formula, space group, case, method, average outward relaxation of the first-neighbor shell around the defect [Å], maximum host-atom displacement [Å]
PbSiGe2, P3m1, "neutral vacancy on the lead sublattice (next to 3 Ge and 1 Si), 32-atom cell", PBEsol, -0.675, 0.837
W3MoO12, P4mm, "neutral vacancy on the tungsten sublattice (site 2 of 3), 32-atom cell", PBEsol, 0.089, 0.295
HfCoSi, Imm2, "neutral vacancy on the hafnium sublattice, under -0.75% of biaxial strain in the (110) plane (on the ordered crystal's own axes), 24-atom cell", PBEsol, -0.967, 0.986
GaAlAs2, P3m1, "neutral vacancy on the arsenic sublattice (site 2 of 6), 36-atom cell", r2SCAN, -0.281, 0.404
Si4CGe3, Amm2, "neutral vacancy on the carbon sublattice, 32-atom cell", PBE, -0.025, 0.293
MoWSe4, P-3m1, "neutral vacancy on the selenium sublattice (site 2 of 4), 36-atom cell", r2SCAN+D3(BJ), -0.086, 0.094
MgZnO2, Pmc2_1, "neutral vacancy on the oxygen sublattice (site 1 of 2), 32-atom cell", r2SCAN, -0.088, 0.263
WMoSTe3, P3m1, "neutral Mo-on-S antisite, 24-atom cell", rev-vdW-DF2, -0.161, 0.183